With r2SCAN, we obtain for phosphorus at the carbon position (PC) in PdNa2C2 (P-3m1) (1 in 12) an a-axis lattice constant of 4.478 angstrom, a unit cell dimension c of 5.339 angstrom, a mean distance between the dopant and the closest atom of 1.590 angstrom and a change in average atomic volume of 3.742 %.
Calculations on Td-IrTaTe4 with PET-MAD-S 1.6+D3(BJ) (machine-learned potential) yield an average volume per atom of 26.4 Å3/atom.
Calculations on CoFeSi4 (R-3m) with PBE yield an a-axis lattice constant of 3.802 angstrom and a unit cell dimension c of 18.59 angstrom.
Calculations on the (110) surface of B2 TiCo (Pm-3m) (10.5 Å film) with PBE yield an average nearest-neighbor distance ⟨dNN⟩ of 2.504 angstrom, a height difference between the highest and lowest nuclei in the film of 8.528 angstrom and a shortest nearest-neighbor distance of 2.377 angstrom.
With LDA, we obtain for the (110) surface of Zr2CN (P4/mmm) (9.2 Å film) a density of states within about 0.2 eV of the Fermi energy of 0.193 states/eV per atom.
Calculations on a neutral cobalt antisite on the germanium site (CoGe) (next to 6 Co and 4 Ni) in Ni2Co2SiGe (Pm) (24-atom cell, from the pure elements) with PBE yield a ΔEf of 1.30 eV.
Calculations on a neutral missing palladium atom (VPd) in PdPtSi2 (P21/m) (32-atom cell) with PBEsol yield a density of states within about 0.4 eV of the Fermi energy of 0.254 states/eV per atom.
Calculations on the (010) surface of InScN2 (C2/m) (4.9 Å film) with PBE yield an average nearest-neighbor distance ⟨dNN⟩ of 2.192 angstrom, a height difference between the highest and lowest nuclei in the film of 3.399 angstrom and a shortest nearest-neighbor distance of 2.041 angstrom.
With PBEsol, we obtain for the (11-20) surface of α-MoB2 (P6/mmm) (10.6 Å film) an E_vac − EF of 5.33 eV.
With PBEsol, we obtain for a neutral Al vacancy (6-fold site) in Bi2Al4O9 (Pbam) (30-atom cell, from the pure elements) (remark: doubtful: it includes the strain energy of another functional's geometry) a ΔEf of 11.80 eV.
Calculations on the (010) surface of Ge2STe (Cm) (4.0 Å film) with LDA yield an EA of 4.24 eV.
With WC, we obtain for the (110) surface of Zn2Mg3O5 (I4/mmm) (4.2 Å film) (remark: doubtful: it includes the strain energy of another functional's geometry) a surface energy σ of 1.07 J m-2.
Calculations on TaYSe3S3 (Pm) with SevenNet-0 (machine-learned potential) (remark: doubtful: it includes the strain energy of another functional's geometry) yield an E_f of -0.91 eV per atom.
With PBEsol, we obtain for Pd5PtSi3 (Amm2) an E_f of -0.77 eV per atom.
Calculations on TaZrC2 (P4/mmm) with LDA yield a density of states within about 0.4 eV of the Fermi energy of 0.266 states/eV per atom.
Calculations on the (110) surface of Cu2AgPt (Pmm2) (6.6 Å film) with LDA (remark: doubtful) yield an E_vac − EF of 5.26 eV.
Calculations on calcium at the lutetium position (CaLu) in YLuO3 (P3m1) (1 in 6) with WC (remark: doubtful) yield a total magnetic moment per cell of 0.011 μ_B and a largest atomic spin magnetic moment of 0.001 μ_B.
With LDA, we obtain for a sheet of Bi3SbTe6 (Pm) (2 layers) a calculated band gap of 0.57 eV.
Calculations on the (001) surface of pyrite-type SiP2 (Pa-3) (5.7 Å film) with optB88-vdW yield an E_vac − EF of 4.80 eV.
Calculations on the (11-20) surface of SbAs (R3m) (8.1 Å film) with PBE (remark: doubtful) yield an E_vac − EF of 4.43 eV.
With PBE, we obtain for WVC (Pmn21) a calculated band gap of 0.00 eV.
Calculations on an ultrathin sheet of InS (P63/mmc) (3 layers) with PBE+D3(BJ) yield an average nearest-neighbor distance ⟨dNN⟩ of 2.536 angstrom, an out-of-plane distance between the outermost atoms of 21.36 angstrom and an average spacing between neighboring layers of 8.088 angstrom.
Calculations on a neutral missing oxygen atom (VO) (next to 1 Mg and 3 Zn) in Zn4CdMgO6 (Pmm2) (24-atom cell) with PBEsol yield a mean outward relaxation of the nearest neighbours around the defect of -0.109 angstrom and a largest host-atom relaxation distance of 0.290 angstrom.
Calculations on Pb4SOSeTe (P2/m) with MACE-MPA-0 (machine-learned potential) (remark: doubtful: the cell and its end members may not have kept one structure) yield a formation energy referenced to the P2/m phases of Pb4S2SeTe and Pb4O2SeTe of 36.51 meV per atom.